DFT results

Q: What does GGA-PBEsol give for rhombohedral Ta$_{2}$Mo$_{3}$ in R-3m?
A: The volume is 16.1 Å³ per atom.

Q: What does optB88-vdW give for tetragonal InGa$_{2}$AlSb$_{4}$ in P-42m?
A: The volume is 32.0 Å³ per atom.

Q: What does GGA-PBEsol give for tetragonal KAuO in I4/mmm?
A: The volume is 21.3 Å³ per atom.

Q: What does PET-OMat-S (machine-learned potential) give for orthorhombic In$_{2}$BN$_{2}$P in Imm2?
A: The volume is 14.5 Å³ per atom.